formula	space group	theory	calculated least direct gap [eV]
Pb$_2$Fe$_2$O$_5$	I4/mmm	r2SCAN+U	2.89